First-principles data

Formula  Space group  Case  Theory  Lowest unoccupied d level relative to the conduction band minimum from G₀W₀ on top of r²SCAN+U including spin-orbit coupling [eV]
orthorhombic FeTi2O5  No. 63  start: r²SCAN+U  spin-polarised G0W0 from r2SCAN+U (with r2SCAN+U's spin-orbit coupling added)  0.00
spinel CoFe2O4  -  start: r²SCAN+U  spin-polarised G0W0 from r2SCAN+U (with r2SCAN+U's spin-orbit coupling added)  0.00
tetragonal ordered Ba0.5Sr0.5CuO2  No. 123  start: r²SCAN+U  spin-polarised G0W0 from r2SCAN+U (with r2SCAN+U's spin-orbit coupling added)  0.47